Simulation summary

When orthorhombic H2NaO4V in Fdd2 (gap: HSE06, wavelength: 589, thickness: 500) is calculated with r2SCAN meta-GGA, the computed EP at the smallest direct gap is 0.14 eV.